{"formula": "GeSi7", "sg": "C2/m", "case": "-0.75% biaxial strain in the (010) plane", "xc": "DFT (PBEsol)", "energy relative to the unstrained structure [meV atom⁻¹]": 1.460, "mean biaxial stress (tension positive) [GPa]": -1.520}
{"formula": "Ruddlesden-Popper Sr3Mo2O7", "sg": "I4/mmm", "case": "+2% biaxial strain in the (001) plane, other dimensions held", "xc": "DFT (PBE)", "density of states within about 0.4 eV of the Fermi energy [states/eV per atom]": 0.379, "mean biaxial stress (tension positive) [GPa]": 6.252}
{"formula": "zinc-blende beryllium selenide", "sg": "No. 216", "case": "[111] axis strained by -3.6%, remaining dimensions unchanged", "expt.": "unstrained BeSe (F-43m): band gap 4.2 eV", "xc": "hybrid DFT (HSE06)", "calculated electronic band gap [eV]": 3.2}
{"formula": "ordered Sr0.25Ca0.75Si2", "sg": "No. 21", "case": "[010] axis strained by -3.6%, remaining dimensions unchanged", "xc": "DFT (PBEsol)", "density of states within about 0.4 eV of the Fermi energy [states/eV per atom]": 0.282, "energy relative to the unstrained structure [meV atom⁻¹]": 15.51, "axial stress under uniaxial loading (tensile positive) [GPa]": -6.846}
{"formula": "ZnSc2S4", "case": "two-dimensional crystal", "xc": "PW91", "remark": "doubtful", "density of states within about 0.2 eV of the Fermi energy [states/eV per atom]": 0.316}
{"formula": "SnZnTe2", "case": "two-dimensional crystal, +1.5% in-plane biaxial strain", "xc": "HSE06@PBE", "calculated electronic band gap [eV]": 1.6}
{"formula": "NaAgClBr", "sg": "No. 160", "case": "-1.5% equibiaxial strain in (0001)", "xc": "RPBE", "mean atomic volume [Å³/atom]": 26}
{"formula": "stannite-type CZGeS", "case": "at the lattice parameters of Cu2ZnSnS4", "xc": "DFT (PBEsol)", "elastic stiffness coefficient c33 [GPa]": 91.71, "elastic stiffness coefficient c44 [GPa]": 47.98}
{"formula": "Si2GeSn", "sg": "P3m1", "xc": "DFT (PBEsol)", "formation enthalpy [eV atom⁻¹]": 0.1}
{"formula": "GaTe", "case": "sheet, +1.2% biaxial strain in its plane", "xc": "DFT (LDA)", "VBM depth below vacuum [eV]": 5.5}
{"formula": "L10 PtZn", "case": "+1% equibiaxial strain in (001)", "xc": "MS2", "density of states within about 0.2 eV of the Fermi energy [states/eV per atom]": 0.219, "average Fermi velocity [10⁵ m/s]": 10.76}
{"formula": "SrNiSnH", "sg": "No. 129", "case": "-1.2% equibiaxial strain in (100)", "xc": "PET-OMat-S (machine-learned potential)", "energy relative to the unstrained structure [meV atom⁻¹]": 1.284, "mean biaxial stress (tension positive) [GPa]": -0.832}
{"formula": "PdNi", "sg": "No. 221", "xc": "rSCAN", "remark": "doubtful: it includes the strain energy of another functional's geometry", "ΔE (vs. C2/m phase) [meV atom⁻¹]": 39.77}
{"formula": "2H-gallium(III) antimonide", "expt.": "GaSb (F-43m): density 5.61 g/cm³ (300 K)", "xc": "DFT (PBEsol)", "density [g/cm³]": 5.569, "average nearest-neighbor distance ⟨d_NN⟩ [Å]": 2.644, "a-axis length [Å]": 4.309, "cell parameter along the c axis [Å]": 7.102, "⟨d⟩ from the Sb site to its 4 NNs [Å]": 2.647}
{"formula": "ordered Ba0.5Sr0.5TiO3", "sg": "No. 107", "case": "+5.4% [100]/[001] shear strain", "xc": "PET-OMat-S (machine-learned potential)", "remark": "doubtful: the cells may differ in a second way, such as a distortion that only some of them made, so their differences needn't come from the stated change", "energy relative to the unstrained structure [meV atom⁻¹]": 8.389, "τ [GPa]": 4.567}
{"formula": "SbAlP2", "sg": "No. 8", "xc": "PET-MAD-S 1.6 (machine-learned potential)", "mean atomic volume [Å³/atom]": 25}
{"formula": "ordered Ba0.5Sr0.5ZrO3", "sg": "No. 38", "case": "+1.12% [100]/[010] shear strain", "xc": "DFT (PBEsol)", "remark": "doubtful", "m_h* (harmonic average over directions) [mₑ]": 1.273}
{"formula": "RbAgCl2", "sg": "No. 164", "xc": "HSE03", "calculated direct band gap [eV]": 3.869}
{"formula": "cubic PbTiO3", "sg": "Pm-3m", "case": "started as Pmmm", "expt.": "PbTiO3 (P4mm): Young's modulus 81 GPa (298 K); PbTiO3 (perovskite, P4mm): Poisson's ratio 0.2 (ceramic, approximate)", "xc": "DFT (LDA)", "polycrystalline shear modulus in the Voigt-Reuss-Hill approximation [GPa]": 105.9, "Young's modulus (Voigt–Reuss–Hill average) [GPa]": 271.5, "ν_H": 0.282, "polycrystalline longitudinal sound velocity [km/s]": 6.367, "speed of sound (shear waves, polycrystal) [km/s]": 3.511}
{"formula": "BeBrCl", "sg": "Pbam", "case": "-2% uniaxial strain along [001]", "xc": "PBE+D3(BJ)", "m_h* (harmonic average over directions) [mₑ]": 2.261, "energy relative to the unstrained structure [meV atom⁻¹]": 1.748, "axial stress under uniaxial loading (tensile positive) [GPa]": -1.076}
{"formula": "NbMoAl10", "sg": "P312", "xc": "DFT (r2SCAN)", "remark": "doubtful", "density of states within about 0.4 eV of the Fermi energy [states/eV per atom]": 0.299}
{"formula": "Ti3NiSi4", "sg": "Pm", "xc": "DFT (PBEsol)", "density [g/cm³]": 4.744, "average nearest-neighbor distance ⟨d_NN⟩ [Å]": 2.433, "a-axis length [Å]": 4.950, "lattice parameter b [Å]": 3.893, "cell parameter along the c axis [Å]": 5.875, "angle β between the conventional lattice vectors a and c [°]": 103.4}
{"formula": "titanium(IV) selenide", "case": "two-dimensional crystal, -2% in-plane biaxial strain", "xc": "DFT (r2SCAN)", "electron work function [eV]": 5.4}
{"formula": "Hf2TiVN4", "sg": "No. 10", "xc": "MACE-MPA-0 (machine-learned potential)", "formation enthalpy [eV atom⁻¹]": -1.6}
{"formula": "ordered Ga0.5Al1.5O3", "sg": "No. 148", "case": "+1% equibiaxial strain in (0001)", "xc": "MACE-MPA-0+D3(BJ) (machine-learned potential)", "mean atomic volume [Å³/atom]": 9}
{"formula": "ordered Mo0.25W0.75S0.5Se1.5", "case": "two-dimensional crystal, -3% in-plane biaxial strain", "xc": "DFT (PBE)", "energy relative to the unstrained structure [meV atom⁻¹]": 27.93, "mean normal membrane stress (tension positive) [N/m]": -5.002}
{"formula": "ordered GaTe0.5Se0.5", "sg": "No. 160", "xc": "revPBE+D3", "remark": "without LO-TO splitting", "maximum zone-center phonon frequency (no LO-TO splitting) [cm^-1]": 292}
{"formula": "FeCo3Cr2O8", "sg": "No. 8", "xc": "PBE+U", "maximum spin magnetic moment on a single atom [Bohr magnetons]": 4.230}
{"formula": "Ni2FeMo", "sg": "No. 123", "xc": "DFT (PBE)", "remark": "without LO-TO splitting", "maximum zone-center phonon frequency (no LO-TO splitting) [cm^-1]": 265}
{"formula": "W2MoCrN4", "sg": "No. 156", "case": "+1% equibiaxial strain in (10-10)", "xc": "revTPSS", "remark": "doubtful", "density of states within about 0.2 eV of the Fermi energy [states/eV per atom]": 0.458}
{"formula": "HfZrTiSiO8", "sg": "No. 119", "case": "-0.8% equibiaxial strain in (001)", "xc": "CHGNet 0.3.0 (machine-learned potential)", "mean atomic volume [Å³/atom]": 12}
{"formula": "ordered W0.5Mo0.5S3", "sg": "No. 65", "xc": "AM05", "density of states within about 0.4 eV of the Fermi energy [states/eV per atom]": 0.591}